Calculated properties

Task: estimate the r²SCAN+rVV10 result for one NO molecule on free-standing monolayer h-BN with a ten-atom hole (two fused rings) whose 8 rim atoms each carry one H (the relaxed defect's two sides differ, and one is called the upper, in its physisorption well on the upper side on the way in).
Answer: height of its centre of mass above the sheet's mid-plane 1.90 Å, in-plane c.m. offset from the middle of the defect 0.19 Å, angle between the line from the molecule's N to its O and the normal that points away from the sheet 73 degrees, atoms-in-molecules (AIM) net charge of the molecule -0.01 e, d_min(N_mol–H_sheet) 2.55 Å and d_min(O_mol–H_sheet) 2.82 Å